MACE-MPA-0 (machine-learned potential) run on tetragonal LaGa6Al [P4/mmm], thallium substitutional on aluminum, 1 out of 4 finished: energy of substitution = 1.2 eV
hybrid DFT (HSE06) run on Pd6CuSn2 [P42/mnm], In substituting for Pd (13-fold site), 1 in 24 (remark: doubtful: it includes the strain energy of another functional's geometry) finished: energy of substitution = 0.9 eV
hybrid DFT (HSE06) run on orthorhombic In4Al2P3As3 [Pmm2], sulfur substitutional on phosphorus (site 2 of 3), 1 out of 6 (remark: doubtful: it includes the strain energy of another functional's geometry) finished: energy of substitution = 0.6 eV
rVV10 run on rhombohedral WMoS2Te2 [R3m], bismuth substitutional on molybdenum, 1 out of 4 finished: energy of substitution = 3.8 eV
optB88-vdW run on triclinic H3Sn2PCO3Cl2 [P-1], germanium substitutional on phosphorus, 1 out of 4 (remark: doubtful: it includes the strain energy of another functional's geometry) finished: energy of substitution = 3.4 eV
hybrid DFT (HSE06) run on triclinic Y2C3N6 [P-1], rhodium substitutional on yttrium, 1 out of 6 (remark: doubtful: it includes the strain energy of another functional's geometry) finished: energy of substitution = 7.9 eV
DFT (r2SCAN) run on tetragonal RuAl2 [I4/mmm], sodium substitutional on ruthenium, 1 out of 9 finished: energy of substitution = 4.5 eV
DFT (PBEsol) run on L21 Co2FeAl, platinum substitutional on cobalt, 1 out of 16 finished: energy of substitution = -0.3 eV
DFT (PBEsol) run on AgCd2AlTe4 [I-42m], Bi substituting for Te, 1 in 16 (remark: doubtful) finished: energy of substitution = 1.7 eV
PET-OMAD-S (machine-learned potential) run on 4Hc-tantalum diselenide [P63mc], iodine substitutional on selenium (site 2 of 4), 1 out of 24 (remark: doubtful: it includes the strain energy of another functional's geometry) finished: energy of substitution = 0.3 eV
DFT (r2SCAN) run on tetragonal silver gallium sulfide, titanium substitutional on gallium, 1 out of 8 finished: energy of substitution = -1.1 eV
DFT (PBEsol) run on tetragonal Co8PdS8 [I4/mmm], zinc substitutional on cobalt, 1 out of 16 finished: energy of substitution = 1.4 eV
hybrid DFT (HSE06) run on monoclinic InGaNAs [Cm], carbon substitutional on nitrogen (next to 1 Ga and 3 In), 1 out of 8 (remark: doubtful: it includes the strain energy of another functional's geometry) finished: energy of substitution = 1.9 eV
optB86b-vdW run on orthorhombic Cd2HgS2Se [Cmc21], gallium substitutional on mercury, 1 out of 6 (remark: doubtful: it includes the strain energy of another functional's geometry) finished: energy of substitution = -0.5 eV
r²SCAN+SOC run on tetragonal MgYSc4 [P4/mmm], lanthanum substitutional on yttrium, 1 out of 4 finished: energy of substitution = 0.0 eV
hybrid DFT (HSE06) run on tetragonal YInV2O8 [I-4m2], niobium substitutional on vanadium (site 2 of 2), 1 out of 6 (remark: doubtful: it includes the strain energy of another functional's geometry) finished: energy of substitution = -0.3 eV